Formula, Space group, Case, Method, Remark, Result, measured
tetragonal Fe2SbO5, #141, -, SCAN, doubtful: it includes the strain energy of another functional's geometry, formation energy -1.4 eV per atom, -
SnSi5C6, P3m1, "-3.6% biaxial strain in the (10-10) plane, other dimensions held", GFN1-xTB (tight binding), -, theoretical band gap 1.7 eV, -
cubic Ag2Pb, #225, -, DFT (PBE), doubtful, density of states within about 0.2 eV of the Fermi level 0.423 states/eV per atom, -
SrCo2As2, I4/mmm, +2.25% shear strain between [001] and [110], r2SCAN meta-GGA, -, net magnetic moment 0.2 μB per atom, -
TiO2(B), -, -, Buckingham (force field), -, shear modulus (Hill average) 52.57 GPa; Young's modulus (Hill average) 144.0 GPa, "TiO2 (phase not stated): Young's modulus 283 GPa (298 K, isotropic average from single-crystal elastic constants); TiO2 (rutile, P42/mnm): shear modulus 112.4 GPa (ultrasonic)"
β-GaN, -, +3% biaxial strain in the (110) plane, r2SCAN meta-GGA, -, mean electron effective mass 0.15 electron masses, "unstrained GaN (zincblende, F-43m): electron mass 0.15 m_e"
24R-SiC, -, -1.5% biaxial strain in the (0001) plane, optB88-vdW, -, mean electron effective mass 0.55 electron masses, "unstrained SiC (α, P63mc): electron mass 0.6 m_e (averaged effective mass)"
hexagonal IrRh2Co9, #189, +2.25% biaxial strain in the (0001) plane, DFT-LDA, -, net magnetic moment 1.3 μB per atom, -
rhombohedral BiSb3Se3Te3, #160, -0.75% biaxial strain in the (001) plane, r2SCAN+D3(BJ), -, theoretical smallest direct gap 0.183 eV, -
tetragonal SrFeCO2, #123, +1.2% biaxial strain in the (100) plane, SevenNet-l3i5 (machine-learned potential), -, "energy relative to the unstrained cell 2.419 meV/atom; mean in-plane stress, positive in tension 2.743 GPa", -
B1 YS, -, -, LAK, -, formation energy -2.2 eV per atom, -
monoclinic GaAl2N3, #8, Cm order with 44% unlike pairs, DFT (PBEsol), -, lattice constant a 11.48 Å; lattice constant b 3.135 Å; lattice constant c 7.421 Å; density 4.260 g/cm³; mean distance to the nearest neighbour 1.901 Å; β of the conventional cell 104.8 °, -
Mo6SbS8, R-3, "+4.5% biaxial strain in the (0001) plane, other dimensions held", r2SCAN meta-GGA, -, mean distance to the nearest neighbour 2.448 Å; shortest distance from S to its first shell of neighbours 2.415 Å; longest distance from S to its first shell of neighbours 2.659 Å, -
CdS, P63mc, on the lattice of CdSe, HSE06@PBE, -, theoretical smallest direct gap 1.778 eV, unstrained CdS (P63mc): band gap 2.42 eV (bulk)
ZnO, -, +1.2% uniaxial strain along [0001], DFT (PBE), -, lattice constant a 3.275 Å; lattice constant c 5.369 Å; density 5.420 g/cm³; mean distance to the nearest neighbour 2.006 Å; shortest distance from O to its first shell of neighbours 2.006 Å; longest distance from O to its first shell of neighbours 2.016 Å, "unstrained ZnO (P63mc): a = 3.25, c = 5.204 Å (bulk); unstrained ZnO (zincite, P63mc): density 5.68 g/cm³ (from specific gravity)"
tetragonal SrZrO2Te, #123, -, r2SCAN+D3(BJ), without LO-TO splitting, highest zone-center phonon frequency 331 cm⁻¹, -